When C14H17N5OS2Zn (P-1) is calculated with r²SCAN+rVV10, the quadrupole coupling size (O) is 11.8 MHz and the highest NQR line (O) is 3.20 MHz.
When Sr3GeO (Pnma) is calculated with r²SCAN+rVV10, the quadrupole coupling size (O) is 0.105 MHz and the highest NQR line (O) is 0.031 MHz.
We ran DFT-r2SCAN on La₂Ir₄InSn₃ (P-4m2) and found that its quadrupole coupling size (In) is 79.1 MHz and its highest NQR line (In) is 13.2 MHz.
When MgMnAs (P4/nmm) is calculated with DFT-r2SCAN, the quadrupole coupling size (Mn) is 15.0 MHz, the highest NQR line (Mn) is 4.47 MHz, the field gradient Vzz (As) is 4.61 ×10²¹ V/m², the field gradient's asymmetry (As) is 0.13, the quadrupole coupling size (As) is 34.7 MHz and the highest NQR line (As) is 17.4 MHz.
We ran r²SCAN+rVV10 on LaInBi₃ (P2₁/m) and found that its quadrupole coupling size (In) is 135 MHz and its highest NQR line (In) is 21.6 MHz.
We ran r²SCAN+U on Sr3Co2TiO9 (C2) and found that its quadrupole coupling size (Ti) is 10.2 MHz and its highest NQR line (Ti) is 2.01 MHz.
We ran DFT-r2SCAN on ZrCoAl₄ (Pmma) and found that its quadrupole coupling size (Co) is 24.7 MHz and its highest NQR line (Co) is 4.86 MHz.
When CsReCl₆ (C2/c) is calculated with r²SCAN+rVV10, the quadrupole coupling size (Re) is 536 MHz and the highest NQR line (Re) is 156 MHz.
We ran r²SCAN+rVV10 on CsLiPaSe₃ (Cmcm) and found that its quadrupole coupling size (Li) is 0.047 MHz and its highest NQR line (Li) is 0.027 MHz.
When HfPtGe (Pnma) is calculated with DFT-r2SCAN, the quadrupole coupling size (Ge) is 25.5 MHz and the highest NQR line (Ge) is 4.24 MHz.
We ran DFT-r2SCAN on BaTiP2S8 (P-3) and found that its quadrupole coupling size (Ti) is 1.55 MHz, its highest NQR line (Ti) is 0.332 MHz, its field gradient Vzz (P) is -2.55 ×10²¹ V/m² and its field gradient's asymmetry (P) is 0.00.
We ran DFT-r2SCAN on BaPdSn2 (Cmcm) and found that its quadrupole coupling size (Pd) is 41.5 MHz and its highest NQR line (Pd) is 11.7 MHz.
When ScRu₂Sn (P4/mmm) is calculated with DFT-r2SCAN, the quadrupole coupling size (Ru) is 39.8 MHz, the highest NQR line (Ru) is 11.9 MHz, the field gradient Vzz (Sn) is -7.34 ×10²¹ V/m² and the field gradient's asymmetry (Sn) is 0.00.
When C₁₅H₁₇CuN₅O (P2₁) is calculated with r²SCAN+rVV10, the quadrupole coupling size (O) is 7.23 MHz and the highest NQR line (O) is 1.95 MHz.
We ran DFT-r2SCAN on ScPdPt (P6₃/mmc) and found that its quadrupole coupling size (Pd) is 87.7 MHz and its highest NQR line (Pd) is 26.3 MHz.
We ran DFT-r2SCAN on Ca₂MgGeN (P4/mmm) and found that its quadrupole coupling size (Mg) is 30.5 MHz, its highest NQR line (Mg) is 9.14 MHz, its field gradient Vzz (Ge) is 11.9 ×10²¹ V/m², its field gradient's asymmetry (Ge) is 0.00, its quadrupole coupling size (Ge) is 56.4 MHz and its highest NQR line (Ge) is 9.41 MHz.
When La₃Mg₂Co₂ (C2/m) is calculated with DFT-r2SCAN, the quadrupole coupling size (Co) is 35.0 MHz and the highest NQR line (Co) is 7.06 MHz.
We ran DFT-r2SCAN on NbPd₃Al₂ (P4/mmm) and found that its quadrupole coupling size (Al) is 0.263 MHz and its highest NQR line (Al) is 0.079 MHz.
We ran DFT-r2SCAN on TaNbW (Cmcm) and found that its quadrupole coupling size (Nb) is 4.96 MHz, its highest NQR line (Nb) is 0.813 MHz, its field gradient Vzz (W) is 1.02 ×10²¹ V/m² and its field gradient's asymmetry (W) is 0.04.
We ran r²SCAN+rVV10 on CsK₂InBi₂ (Ibam) and found that its quadrupole coupling size (K) is 3.16 MHz, its highest NQR line (K) is 1.60 MHz, its field gradient Vzz (In) is -0.89 ×10²¹ V/m², its field gradient's asymmetry (In) is 0.68, its quadrupole coupling size (In) is 16.7 MHz and its highest NQR line (In) is 2.68 MHz.
We ran DFT-r2SCAN on LiScO2 (I41/amd) and found that its quadrupole coupling size (Sc) is 2.45 MHz, its highest NQR line (Sc) is 0.525 MHz, its field gradient Vzz (O) is -0.59 ×10²¹ V/m², its field gradient's asymmetry (O) is 0.17, its quadrupole coupling size (O) is 0.362 MHz and its highest NQR line (O) is 0.108 MHz.
We ran r²SCAN+rVV10 on Cs₂NaSnSb₂ (Ibam) and found that its quadrupole coupling size (Sb) is 347 MHz and its highest NQR line (Sb) is 95.6 MHz.
When Mg₂InSn (P4/mmm) is calculated with DFT-r2SCAN, the quadrupole coupling size (In) is 103 MHz, the highest NQR line (In) is 17.2 MHz, the field gradient Vzz (Sn) is -10.2 ×10²¹ V/m² and the field gradient's asymmetry (Sn) is 0.00.
We ran r²SCAN+rVV10 on RbCuS (Pnma) and found that its quadrupole coupling size (Cu) is 50.4 MHz, its highest NQR line (Cu) is 25.2 MHz, its field gradient Vzz (S) is -4.96 ×10²¹ V/m², its field gradient's asymmetry (S) is 0.40, its quadrupole coupling size (S) is 8.32 MHz and its highest NQR line (S) is 4.27 MHz.
When BaSr₂As₄ (Fdd2) is calculated with r²SCAN+rVV10, the quadrupole coupling size (Sr) is 22.1 MHz and the highest NQR line (Sr) is 3.58 MHz.
When CsLaIn₂Br₆ (R3) is calculated with r²SCAN+rVV10, the quadrupole coupling size (La) is 4.25 MHz and the highest NQR line (La) is 0.912 MHz.
When CuZn2F6 (P42/mnm) is calculated with r²SCAN+U, the quadrupole coupling size (Zn) is 11.3 MHz and the highest NQR line (Zn) is 3.12 MHz.
We ran r²SCAN+rVV10 on InAsS4 (I-4) and found that its quadrupole coupling size (As) is 2.83 MHz, its highest NQR line (As) is 1.41 MHz, its field gradient Vzz (S) is 19.3 ×10²¹ V/m², its field gradient's asymmetry (S) is 0.87, its quadrupole coupling size (S) is 32.4 MHz and its highest NQR line (S) is 18.1 MHz.
When Cs₂CuHgBr₆ (I4/mmm) is calculated with r²SCAN+U+rVV10, the quadrupole coupling size (Cu) is 37.0 MHz and the highest NQR line (Cu) is 18.5 MHz.
We ran DFT-r2SCAN on KLaP₄O₁₂ (P2₁) and found that its quadrupole coupling size (La) is 26.9 MHz and its highest NQR line (La) is 5.30 MHz.
When KLi2AcAs2 (P-3m1) is calculated with r²SCAN+rVV10, the quadrupole coupling size (As) is 19.8 MHz and the highest NQR line (As) is 9.90 MHz.
We ran r²SCAN+U on BaMnMoO₆ (P312) and found that its quadrupole coupling size (Mn) is 0.711 MHz, its highest NQR line (Mn) is 0.213 MHz, its field gradient Vzz (Mo) is 1.71 ×10²¹ V/m², its field gradient's asymmetry (Mo) is 0.00, its quadrupole coupling size (Mo) is 0.910 MHz and its highest NQR line (Mo) is 0.273 MHz.